First-principles data

Task: estimate the HSE06 on r2SCAN geometries result for an O atom (bonded to 2 In and 1 Ga at 1.84 to 2.16 Å) in low-density amorphous InGaZnO4 (4.75 g/cm³) (pristine, quenched model 8) (remark: such values missed their lab check; a learned potential made the glass).
Answer: ¹⁷O quadrupole coupling constant (C_Q) 3.74 MHz